Calculated properties

Crystal & Symmetry & Functional & Remark & Result \\
\hline
CsTlRuO4 & I-4 & r²SCAN+rVV10 & - & 5p orbital population per Cs atom (occupied states) 5.9; normalized first moment of the occupied Cs 5p projected density of states about the VBM -8.32 eV; 6s orbital population per Tl atom (occupied states) 1.8; normalized first moment of the occupied Tl 6s projected density of states about the VBM -4.21 eV; 6p orbital population per Tl atom (occupied states) 0.5; normalized first moment of the occupied Tl 6p projected density of states about the VBM -4.25 eV \\
NaLi2Sc3S6 & C2/m & DFT (r2SCAN) & - & Li quadrupolar coupling magnitude 0.0063 MHz; highest Li NQR frequency 0.0034 MHz \\
Ca$_2$N & P$\bar{3}$m1, trigonal & r²SCAN+rVV10 & metallic, and in good metals electrons carry most of the heat & ratio of bulk modulus to shear modulus 2.65; compressional wave velocity 5.06 km/s; shear-wave speed c$_s$ 2.54 km/s; average elastic wave velocity v$_m$ 2.84 km/s; θ$_{Debye}$ 295 K; minimum phonon thermal conductivity 0.68 W m⁻¹ K⁻¹ \\
Ba$_2$O$_7$Ta$_2$ & Cmcm, orthorhombic & DFT (r2SCAN) & - & single-crystal elastic constant C44 35.7 GPa; single-crystal elastic constant C55 115 GPa; single-crystal elastic constant C66 62.9 GPa \\
Co$_2$O$_8$PaTh & I$\bar{4}$m2, tetragonal & r²SCAN+U & - & electron density-of-states effective mass 11 m₀; effective density of states at the conduction band edge at 300 K 9.4e+20 cm⁻³; energy separation to the next conduction band of the same spin 0.32 eV; effective mass of holes 4.9 m₀; m*$_{DOS}$,h 5.1 m₀; hole effective density of states (Nv) at 300 K 2.9e+20 cm⁻³ \\
CuMnPt$_3$ & Cmcm, orthorhombic & DFT (r2SCAN) & - & Cu quadrupolar coupling magnitude 10.2 MHz; highest Cu NQR frequency 5.13 MHz \\
CoIr$_3$Yb$_2$ & R$\bar{3}$m, rhombohedral & DFT (r2SCAN) & - & net spin moment 0.41 Bohr magnetons per atom \\
Co$_4$HfV & F$\bar{4}$3m, cubic & DFT (r2SCAN) & - & density of states at the Fermi level with spin-orbit coupling 0.86 per eV per atom; E$_{coh}$ with spin-orbit coupling 5.00 eV/atom \\
GaNi$_4$Ta & C2/m, monoclinic & DFT (r2SCAN) & - & intraband plasma frequency 3.32 eV; Fermi velocity v$_F$ (rms) 3.53 ×10⁵ m/s; product of resistivity and mean free path 17.0 ×10⁻¹⁶ Ω m²; smallest principal plasma frequency 2.90 eV; largest principal plasma frequency 3.87 eV; figure of merit ρλ along the optimal transport axis 12.1 ×10⁻¹⁶ Ω m² \\
CuPt-ordered In2SbAs & R3m & r²SCAN+rVV10 & - & lightness (L*) 69; colour parameter a* 3; CIE 1976 b* coordinate 2; CIELAB chroma C* 4 \\
Co$_3$MoTi$_4$ & P4/mmm, tetragonal & DFT (r2SCAN) & - & reflectance at 450 nm 55 %; reflectance at 550 nm 53 %; reflectance at 633 nm 53 %; reflectance at 650 nm 53 % \\
Te$_2$Y$_3$ & R$\bar{3}$m, rhombohedral & r²SCAN+rVV10 & - & net spin moment 0.00 Bohr magnetons per atom \\
La$_8$Rh$_5$Ru & I$\bar{4}$, tetragonal & DFT (r2SCAN) & - & principal EFG component V$_{zz}$ at the Ru site -10.6 ×10²¹ V/m²; η of the EFG at Ru 0.00; Ru quadrupolar coupling magnitude 118 MHz; highest Ru NQR frequency 35.5 MHz \\
skutterudite Co$_4$LaSb$_{12}$ & - & DFT (r2SCAN) & - & formation enthalpy -0.23 eV/atom \\
AgC$_2$FeO$_6$ & R$\bar{3}$, rhombohedral & r²SCAN+U & - & shear modulus G 33.4 GPa; Young's modulus E 88.8 GPa; transverse contraction ratio 0.33; crystallographic density D$_x$ 4.34 g/cc; incompressibility K 76.1 GPa; Ranganathan–Ostoja-Starzewski anisotropy index 2.4 \\
Ag$_2$MnTe$_6$V$_2$ & C2/m, monoclinic & r²SCAN+rVV10 & - & average Ag Bader charge 0.27 e; average Mn Bader charge 0.89 e; average V Bader charge 1.14 e; average Te Bader charge -0.62 e \\